crystal & space group & system & method & remark & result \\
\hline
diamond cubic Si & - & Sn_Si–Zn_Si complex, net magnetization 1 μB (q = -1), 0 μB (q = -2) & HISS & - & configuration-coordinate difference ΔQ between the q = -1 and q = -2 equilibrium geometries 1.56 amu^½ Å; maximum displacement of any atom between the q = -1 and q = -2 geometries 0.08 Å \\
P-doped CdTe (F-43m, 4.5×10²⁰ cm⁻³, 3.12% of Te sites substituted) & - & neutral dopants in a periodic supercell, lattice constants fixed at the undoped r2SCAN+rVV10 values, without SOC & HSE06 on r2SCAN geometries & not checked against measurements & hole Fermi energy Ev − EF of the undoped host at equal hole density in the rigid-band approximation 0.131 eV; g(EF) of the undoped host in the rigid-band model at equal hole concentration 5.2e+21 per eV per cm³ \\
monoclinic HfO2(010) slab contacted on both sides by TiN(001), with a surplus of 3.7 O atoms nm⁻² & - & Hf atom (bonded to 6 O at 1.99 to 2.27 Å; 3.4 Å from the defect's centre; 3.5 Å into the monoclinic HfO2(010) from the electrode's outer plane) at La on Hf's site (2.8 Å into the monoclinic HfO2(010) from the electrode's outer plane) in a stack & r2SCAN ΔSCF & atoms' shifts narrowly missed their lab check; one small model of the interface; the frozen core made Hf's shifts 21% too large in test molecules & defect-induced shift in the Hf 4f binding energy of the same atom -0.32 eV \\
Co/Si-terminated CoSi2(110): SiCl2OC(CH3)(CHC(CH3)(O))* -> acac* + SiCl2* & - & acac: acetylacetonate & r2SCAN+rVV10//rev-vdW-DF2 & the same calculation in rev-vdW-DF2 missed its lab check & activation energy from the adsorbed reactant 0.54 eV \\
diamond (C) & - & Na_C, charge -1, spin 1, about C2v symmetry, nucleus: C with 4 C at 1.47 to 1.55 Å, 1.47 Å from the atom with the most spin, mean of 6 alike & HSE06 & - & carbon-13 contact hyperfine coupling -12.1 MHz; dipolar ¹³C hyperfine coupling constant T (A∥ = a_iso + 2T) -0.58 MHz; local spin population from Voronoi analysis -0.004 electrons; l = 0 projected spin population in the atom's PAW sphere -0.004 electrons; site-projected net spin of p character (PAW sphere) -0.014 electrons \\
substitutional nitrogen (N_O) with additional hydrogen near the a-HfO2/a-InGaZn4O7 heterointerface & - & 0.5 Å into the a-InGaZn4O7 from interface 1 & r2SCAN & one site in one model; the glass itself may hold the carrier; the passivant doesn't stay bonded at the defect; a nearby site is lower; a lower state of another sort isn't counted; includes a wider rearrangement of the stack; its depth differs with its charge; the same calculation in HSE06 missed its lab check & ε(+6/+4) − E_VBM, a-InGaZn4O7 0.37 eV \\
amorphous In-Zn mixed oxide with a molar In-to-Zn ratio of 1:5 & - & O atom (neighbours Zn at 1.89 Å (which has 4 O), Zn at 1.95 Å (4 O), Zn at 1.98 Å (4 O), Zn at 2.05 Å (4 O); 3.9 Å from the defect) at an O vacancy (charge +2; the missing O was bonded to 2 In and 2 Zn; nearest metals In at 2.2 Å, Zn at 2.2 Å, In at 2.4 Å, Zn at 2.5 Å and Zn at 3.2 Å) & HSE06 on r2SCAN geometries & such values missed their lab check; a learned potential made the glass; the structure isn't a minimum in HSE06 & ¹⁷O C_Q -1.75 MHz; EFG asymmetry parameter η 0.80 \\
O vacancy in the interfacial region between Al2O3 and the In-terminated InP(001) substrate & - & 2.5 Å into the amorphous Al2O3 from interface 1, the upper cation-terminated (001) face of InP against Al2O3, total charge +1, reaction: H in the O vacancy → the vacancy + H on a nearby anion & HSE06 + transition-state theory with a kT/h prefactor & one path at one site in one model; not checked against measurements & common logarithm of the forward rate coefficient in s⁻¹, with zero-point correction, at 125 °C -6.6; common logarithm of the forward rate coefficient in s⁻¹, with zero-point correction, at 400 °C 1.6; log10 of the backward rate constant in s⁻¹, including ZPE correction, at 125 °C 10.0; log10 of the backward rate constant in s⁻¹, including ZPE correction, at 400 °C 11.4 \\
rhombohedral Bi2Se3 & - & P_Bi & DD-RSH-CAM & - & P–Se nearest-neighbour bond length for charge 0 2.33 Å; displacement of P from the lattice site in charge state 0 0.25 Å \\
Si0.5Ge0.5(100) p(2×2) buckled-dimer surface with 13.1 F atoms nm⁻² adsorbed on the initially clean surface & - & periodic surface cell, 1.23 nm² in area & r2SCAN+rVV10 & a rebuilt layer, which a real surface needn't reach; one random arrangement of the alloy & mean net atomic charge (Bader) before modification, surface Si that gains 1 added F neighbors 0.12 e; mean net atomic charge (Bader) after modification, surface Si with 1 added F neighbours 1.00 e; average length of intact back bonds to Ge and Si before modification, for surface Si that bonds to 1 added F 2.391 Å; avg. length of intact Si–Ge/Si–Si back bonds, after modification, surface Si with 1 added F 2.399 Å \\
α-cristobalite SiO2(101) slab terminated by 2.4 Me3SiO and 2.4 OH groups per nm² of surface & - & O atom (in a molecule with no bond to the surface; bonded to H and C; donating an H bond to O) of intact adsorbed CF3COOH, surface concentration Γ = 0.61 nm⁻² & r2SCAN on r2SCAN+rVV10 geometries & one of several forms of this termination; at best metastable, as a reacted form is lower & ground-state partial charge on O from Bader analysis -1.25 e; Bader atomic charge q(O) in the core-hole final state, hole charge counted -0.76 e; number of electrons gained by the adsorbate on core-hole formation from Bader analysis, which overestimates the charge transfer 0.11 \\
silicon oxycarbide (amorphous, 9 at% C, 0 at% H, model formula Si42C10O64) & - & reaction Si-C + H2S → Si-SH + H-C of one molecule with one Si-C bond, reaction at Si having 2 Si–O and 2 Si–C bonds, cleaving a representative 1.89 Å bond to C that is 4-fold coordinated by Si at 82°, 112° and 120° to the cleaved bond & r2SCAN+rVV10 & this method missed its lab check on reaction energies; the glass is a bond-switching model & reaction energy relative to the gas-phase molecule and the pristine glass (negative = exothermic) 1.50 eV \\
clean (10-10)-oriented AlN surface & - & surface Al atom (bonded to 3 N, and to C of the adsorbate; 0.2 Å above the adsorbate-free surface's top heavy atom) beside reacted GaEt3 (split into C4H10Ga (on Al and N) and C2H5 (on Al)), surface concentration Γ = 1.08 nm⁻² & r2SCAN ΔSCF on r2SCAN+rVV10 geometries & its lab check passed, but had no case like this; other products may be lower & XPS chemical shift of Al 2p3/2 from the substrate component -0.63 eV; Al 2p3/2 CLS in the initial-state approximation, relative to the substrate peak -0.73 eV; final-state relaxation term in BE(Al 2p3/2) − BE(substrate Al 2p3/2) 0.10 eV \\
adsorbed CH4 on amorphous Ta2O5 at an OH coverage of 4.7 groups per nm² & - & undissociated, 0.79 molecules/nm² & rev-vdW-DF2//r2SCAN+rVV10 & not checked against measurements; one small patch, and a learned potential made the glass; the surface is metastable, as it has a lower form & ΔE_ads (negative means binding) -0.21 eV \\
a Si dangling bond (backed by one Ge, one O and one Si) with Sb in place of the Si near the interface of SiO2 on Si0.5Ge0.5(001) strained to Si & - & 0.7 Å into the Si0.5Ge0.5 from interface 2 & TASK & one site in one model; one charge is only metastable; the same calculation in HSE06 missed its lab check & Fermi level position above the Si0.5Ge0.5 VBM where the stable charge state changes between 0 and -1 1.64 eV; Fermi level position above the Si0.5Ge0.5 VBM where the stable charge state changes between 0 and -2 1.41 eV; Fermi level position above the Si0.5Ge0.5 VBM where the stable charge state changes between -1 and -2 1.18 eV \\
product complex (PC) for IrF6 + PH3 → Ir(PH2)F5 + HF (protolysis, gas phase) & - & quartet spin state & r2SCAN-D4//ωB97X-D3(BJ) & not checked against measurements; strong spin-orbit coupling is left out & H(298 K) − ΣH(free reactants, 298 K) -80.9 kJ/mol \\
amorphous Ga-Zn oxide (Ga:Zn = 1:2) & - & Ga atom (bonded to 4 O; to 5 O without the defect; 2.29 Å from the defect) at an O vacancy with one H 3.8 Å away (charge -1; as H on metal; the missing O was bonded to 2 Ga and 1 Zn; the metals nearest to the vacant site are Zn at 1.7 Å, Ga at 1.8 Å, Zn at 2.1 Å, Zn at 2.4 Å and Zn at 2.8 Å) & LAK on r2SCAN geometries & such values missed their lab check; a learned potential made the glass; metals trap two of the electrons, and in HSE06 such forms are almost never as stable as charge +1 & ⁷¹Ga quadrupole coupling C_Q (eQV_zz/h) 10.1 MHz \\
hydrogen-terminated germanium (111) with one Ge-H bond per top-layer atom & - & etch step (*Ge)GeBr3 → *GeBr + GeBr2(g) (GeBr2 leaving), simulation box with 1.25 nm² in-plane area & r2SCAN+rVV10 & so low a frequency is only rough & lower bound for the imaginary wavenumber at the transition state 85 cm⁻¹ \\
the reaction Ru(chd)(CO)2* → Ru(CO)2* + chd* on Ru(0001) & - & chd: 1,3-cyclohexadiene & harmonic transition-state theory on r2SCAN+rVV10//rev-vdW-DF2 & the same calculation in rev-vdW-DF2 missed its lab check on barriers; a ligand is bound by another atom than usual; DFT didn't follow the whole path; the saddle is mainly another motion than the bond's breaking & lg(k_rev/s⁻¹) at 300 °C, site-normalised, unit coverages -1.3 \\
h-BN & P63/mmc, #194 & Be_B–Be_B complex, at the measured lattice, charge 0, spin 1, about C1 symmetry, nucleus: N with 2 B at 1.42 to 1.43 Å and 1 Be at 1.60 Å, 2.54 Å from the atom with the most spin & r2SCAN on HSE06 geometries & in a test radical the isotropic part was over 25% off the all-electron value & ¹⁴N isotropic hyperfine coupling constant 11.2 MHz; ¹⁴N anisotropic hyperfine constant b (A∥ = a + 2b) 4.70 MHz \\
3C-SiC & F-43m & Ga on C's site, charge +1, 2 unpaired electrons & HSE06 (partly with r2SCAN force constants) + T-matrix & not checked against measurements; the defect's scattering is probably a little low; a charged defect's resonance can depend on the cell's size; leaves out scattering by the defect's spin or reorientation; rough, as its electronic state depends on the k-points & ν_res, lowest resonant scattering frequency of phonons, sharp or broad, from phase shifts 4.0 THz \\
amorphous GeS2 network & - & one NH3 molecule, site of lowest insertion energy in one supercell, nearest atom of the unperturbed glass 2.14 Å from its center, tightest contact N–Ge 1.99 Å & rev-vdW-DF2 on r2SCAN+rVV10 geometries & not checked against measurements; a learned potential made the glass; bonds of the glass change & dissolution energy (referenced to the free gas, negative if favorable) -0.82 eV \\
amorphous Ga-Zn oxide (Ga:Zn = 1:5) & - & Zn atom (bonded to 4 O at 1.92 to 2.01 Å), defect-free, quenched sample 5 & r2SCAN & such values missed their lab check; a learned potential made the glass & ⁶⁷Zn quadrupole coupling C_Q (eQV_zz/h) 11.5 MHz; EFG asymmetry parameter η 0.29 \\
an extra Mn atom in amorphous Si3N4 & - & charge 0, mean over cells' lowest sites & DD-PBE0 on r2SCAN geometries & not checked against measurements; a learned potential made the glass; the guest binds to a flaw of the glass in some cells; this method may prefer other sites & E_sol (ref. free Mn atom) -2.65 eV \\
one Zr atom on free-standing monolayer 1H-MoSe2 with a vacancy of one Mo and all its six Se neighbours & - & at the transition state for passing through & r2SCAN+rVV10 & - & distortion energy of the sheet 2.60 eV \\
rupture of the silicon–silicon bond in a SiH2(OH)-SiH3 cluster representing silicon by HF together with H3O⁺ in aqueous medium & - & 3 additional explicit water molecules, 1 M preassociated etchant, associative pathway & ωB97M-V/SMD//B3LYP-D4 & this method missed its lab check & gas-phase electronic energy component of the Gibbs free energy of activation at 25 °C 134.0 kJ/mol; continuum solvation contribution to ΔG‡ at 25 °C -86.8 kJ/mol; zero-point energy contribution to the Gibbs free energy of activation at 25 °C 8.6 kJ/mol; finite-temperature enthalpy correction to the Gibbs free energy barrier (without ZPVE) at 25 °C 0.1 kJ/mol; entropy term (-TΔS) of the free energy barrier at 25 °C 49.6 kJ/mol \\
BHOC(CH3)(CHC(CH3)(O))(ads) → BOC(CH3)(CHC(CH3)(O))(ads) + H(ads) on Ir(100) & - & - & rev-vdW-DF2 & not checked against measurements & reaction energy with each species adsorbed separately -1.00 eV \\
an antiparallel bilayer of MgBr2 on SnSe2 sliding from AbC AcB to AbC BaC stacking & - & sites lettered from the bottom, anions in capitals, strained to a common lattice & optB86b-vdW & not checked against measurements & unit-cell parameter 3.829 Å; change in the electrostatic potential step (top vacuum minus bottom vacuum) -12.1 mV; switchable 2D sheet polarization (half the size of the change in dipole per area normal to the plane) 0.054 pC/m \\
initially clean Pd(111) after adsorption of 7.6 F atoms per nm² & - & periodic surface cell, 0.79 nm² in area & r2SCAN+rVV10 & a rebuilt layer, which a real surface needn't reach; from a provisional projection; its electronic state is in doubt; r2SCAN+rVV10's magnetism here may be an artefact & mean F-Pd ICOHP for added fluorine bonded to 3 Pd -1.35 eV; mean ICOBI per F–Pd bond, added F with 3 Pd neighbors 0.17 \\
supported In_3 cluster on bare RuO2(110) & - & unreacted adsorbed state & PBEsol & the same calculation in r2SCAN+rVV10 missed its lab check; the slab's magnetism may be an artefact & energy change on going from the flat-lying to the heaped or upright form 0.88 eV \\
MgZn7Se8 & F-43m & In on Mg's site, an ordered alloy & r2SCAN with HSE06 band edges + a hydrogenic model with r2SCAN's band mass & the host's gap may be too narrow; this method missed its lab check & donor level (+/0) above Ev 2.47 eV; donor level (+/0) below Ec 0.02 eV \\
antiparallel bilayer MgI2 halfway between the AbC AcB and AbC BaC stackings & - & bottom-up stacking notation, uppercase anions & HSE06-D3(BJ) on r2SCAN+rVV10 geometries & not checked against measurements; sensitive to the layer spacing, which this method didn't relax & total energy minus that of the AbC AcB-stacked structure 20.77 meV per unit cell \\